Computed values

1. dried amorphous SiO2 substrate with exposed, strained silicon sites and 1.4 × 10¹⁴ free OH groups per cm², C atom (in C4H10N; bonded to 3 H and C; one of 2 alike) of reacted SiH2(NEt2)2 (split into C4H12NSi (on O) and C4H10N (on Si)), surface coverage 0.69 nm⁻²: r2SCAN ΔSCF on r2SCAN+rVV10 geometries (remark: not checked against measurements; one small patch, and a learned potential made the glass; the surface is metastable, as it has a lower form; other products may be lower) core-level C 1s binding-energy shift (relative to C bonded to 3 H and C in gaseous SiH2(NEt2)2) 0.02 eV